ωB97M-V/SMD//B3LYP-D4 run on Si–N scission of a water-solvated silicon nitride cluster (Si(NH2)2(OH)-NH2) by HF in combination with the H3O⁺ cation, with 3 extra water molecules treated explicitly, 1 mol L⁻¹ preassembled etchant, via an associative pathway (remark: this method missed its lab check) finished: Eel(reactant complex) − Eel(separated reactants) = -101.4 kJ mol⁻¹, electronic energy of the first transition state (Si-F bond formation) relative to the separated reactants = -95.1 kJ mol⁻¹, electronic energy of the adduct intermediate relative to the separated reactants = -215.8 kJ mol⁻¹, electronic energy of the second transition state (Si–N bond breaking) with respect to the isolated reactants = -142.5 kJ mol⁻¹, electronic energy of the exit-channel complex relative to the separated-reactant asymptote = -265.2 kJ mol⁻¹
r²SCAN on HSE06 geometries run on monoclinic HfO2, copper in an interstitial position (Cu_i), charge 0, spin 1/2, about C1 symmetry, nucleus: Cu with 4 O at 1.95 to 2.37 Å and 4 Hf at 2.57 to 2.74 Å, part of the defect and with the most spin (remark: this charge is never the stable one) finished: net unpaired spin inside the atomic Voronoi polyhedron = 0.266 electrons
r²SCAN+rVV10//rev-vdW-DF2 run on CH2CHCH on Al/Rh-terminated RhAl(110) (remark: the same calculation in rev-vdW-DF2 missed its lab check) finished: ΔE_form (ref. CH4(g) and H2(g)) = 3.45 eV
r²SCAN+rVV10 run on wurtzite GaN with 8.33% In on the cation sublattice, (0001) thin film under +2% biaxial strain, one quasirandom Ga44In4N48 supercell finished: (Z*11 + Z*22)/2 of Ga, mean, with axis 3 along c = 2.68 e, average Born effective charge of Ga along the c axis = 2.79 e, (Z*11 + Z*22)/2 of In, mean, with axis 3 along c = 2.77 e, average Born effective charge of In along the c axis = 2.96 e, (Z*11 + Z*22)/2 of N, mean, with axis 3 along c = -2.69 e, average Born effective charge of N along the c axis = -2.80 e
RPBE on rescaled r²SCAN geometries run on Ir (space group Fm-3m), unsupported 0.77-nm-thick nanosheet with (100) faces, made, slab of 4 atomic layers, ordered Cl adlayer (6.7 atoms/nm²) on the top surface finished: Fermi-level DOS normalized per conductor atom = 1.46 states/(eV atom)
LAK on r²SCAN geometries run on amorphous InGaZnO4 with a low mass density of 5.24 g cm⁻³, In atom (bonded to 5 O; 3.97 Å from the defect) at an O vacancy holding one H (charge +1; as H on metal; the missing O was bonded to 2 Ga and 1 Zn; nearest metals Ga at 1.8 Å, Ga at 2.1 Å, Zn at 2.7 Å, In at 3.6 Å and In at 3.9 Å) (remark: such values missed their lab check, which had only other elements; a learned potential made the glass) finished: ¹¹⁵In C_Q = -220 MHz
r2SCAN meta-GGA run on bulk SiGe (F-43m) in which 3.7% of the germanium sites are occupied by indium (impurity density 8.7×10²⁰ cm⁻³), chemically ordered alloy, periodic neutral impurities, r2SCAN lattice of the undoped host (remark: not checked against measurements) finished: difference in Fermi level depth in the valence band (with SOC minus without, undoped host, rigid bands, equal hole count) = 0.055 eV
ωB97M-V//ωB97X-D3(BJ) run on reaction C2H5Cl(g) + e⁻ → CH2Cl⁻(g) + CH3(g), parent molecule: chloroethane (remark: not checked against measurements) finished: 0 K thermochemical limit for the reaction = 3.12 eV
DFT-LDA run on wurtzite-structure AlN containing 16.7 at.% magnesium and 16.7 at.% silicon relative to total cations, (0001) film, -2% biaxial strain, one Al32Mg8Si8N48 SQS, single-domain (remark: the same calculation in r2SCAN+rVV10 missed its lab check) finished: effective piezoelectric coefficient d33,f of a clamped film along the film normal = 3.10 pm/V
rev-vdW-DF2 run on interstitial O atom in the subsurface layers of the Al/Sc-terminated Al3Sc(111) slab, least tightly bound of 4 adsorbed O per cell (4.6 per nm²), incorporated at its most favorable site 2.15 to 4.3 Å into the slab, with the others kept on the surface finished: maximum host-atom displacement induced by all O atoms in the cell = 0.33 Å, substrate distortion energy E_dist per cell from all oxygen atoms combined = 0.71 eV
DFT (PBEsol) run on Hf site occupied by Al in a stack of amorphous HfO2 between two Ti3AlC(001) contacts, 2.9 Å from the terminating plane of the electrode at interface 1, local bonding 1 Al + 5 O, density per area 7.2×10¹³ cm⁻² (remark: one site in one model; includes a wider rearrangement of the stack; another form of the defect shifts it differently; the oxide holds a little charge at the Fermi level; only its sign was checked against measurements) finished: ΔΦB,n (> 0 when the effective work function increases) = -0.16 eV
B2GP-PLYP-D3(BJ)//ωB97X-D3(BJ) run on gas-phase dissociative ionization e⁻ + Mo(CO)4(NMe3) → Mo(CO)3(NMe3) + CO⁺ + 2 e⁻ (remark: not checked against measurements) finished: 0 K thermochemical limit for the reaction = 15.62 eV
harmonic transition-state theory on RPBE//rev-vdW-DF2 run on loss of one F atom from adsorbed MoF6 to the Mo(110) surface, leaving MoF5* and F*, at a silicon precoverage of 10.7 atoms per nm², 1.12 nm² surface supercell (remark: the surface itself rearranges; only an estimate, as no saddle converged; may be too fast, as any rise to the separated fragments isn't counted; further bonds break past the saddle) finished: log10(kf/s⁻¹) at 200 °C = 13.0, log10(kf/s⁻¹) at 300 °C = 13.1, log10(kf/s⁻¹) at 400 °C = 13.1, log10 of the reactive uptake coefficient per gas-surface collision at T = 300 °C = 0.0
PBEsol ΔSCF on r²SCAN+rVV10 geometries run on bare (010) surface of NiSi (space group Pnma, b < a and b < c), surface Si atom (bonded to 4 Ni and Si, and to Cl and Zr of the adsorbate; level with the adsorbate-free surface's top heavy atom) beside intact adsorbed ZrCl4, surface coverage 0.89 nm⁻² (remark: its lab check passed, but had no case like this; the thin slab distorts; the surface is metastable, as it has a lower form; a bond of the surface opens) finished: binding energy of the Si 2p3/2 photoemission line (zero at the Fermi level, calibrated using one measured line) = 100.07 eV, binding energy offset of the silicon 2p3/2 photoemission peak from the substrate's own peak = 0.31 eV
ωB97M-V/SMD//B3LYP-D4 run on first intermediate in the aqueous cleavage of the Si-N bond of Si(OH)3-N(SiH3)2 (a cluster model of silicon nitride) by HO2⁻ (keeping its O-O bond), 3 further explicit waters, etchant at 1 mol/L, associative path; at this point: adduct finished: bond order (Wiberg) of the Si–N linkage to the departing fragment = 0.67, IAO partial charge of the central Si = 1.81 e, IAO charge q(N) of the leaving atom = -1.33 e
ωB97M-V//ωB97X-D3(BJ) run on gaseous MoClI, name: chloroiodomolybdenum (remark: not checked against measurements; probably a little low, as the bonds to iodine come out too short) finished: electron affinity (vertical) = 1.95 eV, vertical detachment energy of the anion = 2.84 eV
HSE06 on r²SCAN geometries run on amorphous Ga-Zn oxide (Ga:Zn = 5:1), O atom (bonded to 2 Ga and 2 Zn; 3.18 Å from the defect) at interstitial H (charge -1; as H on metal; nearest metals Ga at 1.7 Å, Ga at 2.0 Å, Ga at 2.5 Å, Zn at 2.9 Å and Ga at 3.1 Å) (remark: such values missed their lab check; a learned potential made the glass; usually not the lowest form at this charge) finished: nuclear quadrupole coupling constant C_Q of ¹⁷O = -4.66 MHz
harmonic transition-state theory on RPBE//rev-vdW-DF2 run on the reaction Al(CH3)ClI* → Al(CH3)Cl* + I* on Al-terminated γ-TiAl(110) finished: log10(kf/s⁻¹) at 200 °C = 11.9, log10(kf/s⁻¹) at 300 °C = 12.0, log10(kf/s⁻¹) at 400 °C = 12.0, log10 of the reverse rate constant in s⁻¹ at 300 °C, per site at unit coverages = 11.2, log10 of the reactive uptake coefficient per gas-surface collision at T = 300 °C = 0.0
r²SCAN with a full core hole run on amorphous phase of In-Ga-Zn-O with 4:1:1 cation stoichiometry, O atom (neighbours Ga at 1.80 Å (which has 4 O), Zn at 1.97 Å (4 O), In at 2.13 Å (6 O)), defect-free, melt-quenched sample 1, broadened by 1 eV, energy scale aligned to the experimental peak of ZnO (remark: such values missed their lab check; a learned potential made the glass) finished: oxygen K-edge XAS onset (0.25 Mb cross-section threshold) = 532.25 eV, spectral centroid Ec of the oxygen K-edge absorption in the range 528 to 548 eV = 538.26 eV, O K-edge XANES peak energy (peak 1 of 2) = 535.9 eV, energy of the 2nd of 2 maxima in the oxygen K-edge X-ray absorption spectrum = 538.4 eV
rev-vdW-DF2 run on WBr4 on Si-terminated tetragonal WSi2(112) (remark: this method missed its lab check on binding energies; the surface itself rearranges) finished: ΔG of adsorption at 200 °C and a pressure of 10 Pa, harmonic adsorbate model = -1.81 eV, ΔG of adsorption at 300 °C and a pressure of 10 Pa, harmonic adsorbate model = -1.52 eV, ΔG of adsorption at 400 °C and a pressure of 10 Pa, harmonic adsorbate model = -1.24 eV
non-spin-polarized r²SCAN+rVV10//rev-vdW-DF2 in VASP run on CH3CH(CH3)O* → CH3C(CH3)O* + H* on the (110) surface of Al3Ti (remark: the same calculation in rev-vdW-DF2 missed its lab check; these minima needn't be the lowest) finished: forward energy barrier measured from the nearest reactant-side minimum along the reaction path = 1.721 eV, ETS − E(local minimum just after the TS) = 0.456 eV
B3LYP-D4/C-PCM with no outer waters run on aqueous [CrF3(H2O)3] complex, octahedral, S = 3/2 (remark: a structure keeps a stray imaginary mode) finished: shortest Cr–F bond distance = 1.861 Å, maximum Cr–F bond length = 1.881 Å, shortest bond distance between chromium and an aqua ligand = 2.054 Å, maximum Cr–O distance to coordinated water = 2.087 Å
r²SCAN+rVV10//rev-vdW-DF2 run on bond scission in C2H5* yielding C2H4* + H* on Al-terminated RuAl(100) after adsorption of an additional 9.3 Al atoms nm⁻², 1.07 nm² surface supercell (remark: not checked against measurements) finished: reaction energy relative to isolated adsorbed species, without coadsorbate interactions = 0.34 eV
DD-PBE0 on HSE06 geometries run on 4H-SiC, gallium at the silicon position (GaSi), 4H polytype, charge 0, spin 1/2, on the hexagonal site of Si, about C1 symmetry, nucleus: C with 3 Si at 1.85 to 1.87 Å and 1 Ga at 2.06 Å, with the most spin finished: isotropic HFCC for ¹³C = 13.0 MHz, dipolar ¹³C hyperfine coupling constant T (A∥ = a_iso + 2T) = 17.6 MHz, net unpaired spin inside the atomic Voronoi polyhedron = 0.174 electrons